According to r²SCAN, a neutral aluminum monovacancy (V_Al) in AuAlS₂ in P4₂/m, No. 84 (32 atoms per supercell, pure elements as reference) has an E_f of 5.83 eV.

According to r²SCAN, a neutral oxygen monovacancy (V_O) (site 3 of 4) in La₃TiAl₂O₉ in Cmmm, No. 65 (30 atoms per supercell, pure elements as reference) has an E_f of 6.53 eV.

According to PET-OMat-S (machine-learned potential), Ag₂Sn in I4/mmm, No. 139 has a ΔEf of 0.00 eV/atom.

According to r²SCAN, a zinc-for-copper substitution (Zn_Cu) in HCuOF in P2₁/c, No. 14 (1 in every 8 substituted) (remark: doubtful) has a computed widest band gap in the vicinity of the Fermi level of 1.653 eV.